First-principles data

Cu2AgZn [Pmmn, orthorhombic] / r2SCAN / mean Bader charge (Cu) -0.01 e / mean Bader charge (Ag) -0.26 e / mean Bader charge (Zn) 0.28 e
ScCuAg [I4mm, tetragonal] / r2SCAN / bulk modulus 105 GPa
RuRh2Al8 [Immm, orthorhombic] / r2SCAN / elastic constant (C44) 117 GPa / elastic constant (C55) 99.8 GPa / elastic constant (C66) 70.6 GPa
Sr2BiF8 [Immm, orthorhombic] / r2SCAN / interband ε2 (0.5 eV) 0.00 / interband ε2 (0.75 eV) 0.00 / interband ε2 (1 eV) 0.00 / interband ε2 (1.25 eV) 0.01 / interband ε2 (1.5 eV) 1.2 / interband ε2 (2 eV) 0.89
Sr2Pt5Cu5 [Pmmm] / r2SCAN / resistivity times mean free path along worst axis 20.2 ×10⁻¹⁶ Ω m²
Sc5As4S [Immm] / r2SCAN / shear modulus 65.2 GPa / Young's modulus 159 GPa / Poisson ratio 0.22 / density 4.63 g/cm³ / hydrostatic bulk modulus 94.0 GPa / universal anisotropy index 0.32
MgCr6Ge6 [Amm2, orthorhombic] / r2SCAN / elastic constant (C11) 242 GPa / elastic constant (C12) 41.2 GPa / elastic constant (C13) 52.8 GPa / elastic constant (C22) 155 GPa / elastic constant (C23) 30.8 GPa / elastic constant (C33) 172 GPa
La2Rh4Sn3Bi [P-4m2, tetragonal] / r2SCAN / volume 22.3 Å³/atom
TaRhTe4 [Pmn21, orthorhombic] / r²SCAN+rVV10 / elastic constant (C11) 102 GPa / elastic constant (C12) 33.5 GPa / elastic constant (C13) 19.8 GPa / elastic constant (C22) 108 GPa / elastic constant (C23) 16.9 GPa / elastic constant (C33) 36.9 GPa
HfCoSi [Pnma, orthorhombic] / r2SCAN / net magnetic moment 0.27 μB/atom
Mg2Cu5Zn [P4/mmm] / r2SCAN / plasma frequency 8.42 eV / rms Fermi velocity 11.3 ×10⁵ m/s / resistivity times mean free path 8.00 ×10⁻¹⁶ Ω m² / lowest plasma frequency 8.26 eV / highest plasma frequency 8.50 eV / resistivity times mean free path along best axis 7.81 ×10⁻¹⁶ Ω m²
TaPd3Pt4 [I4/mmm, tetragonal] / r2SCAN / electrons per atom (filled shells, Ta 5d) 3.7 / band centre from the Fermi level (filled shells, Ta 5d) -4.04 eV / electrons per atom (filled shells, Pd 4d) 9.3 / band centre from the Fermi level (filled shells, Pd 4d) -2.91 eV / electrons per atom (filled shells, Pt 5d) 8.9 / band centre from the Fermi level (filled shells, Pt 5d) -3.52 eV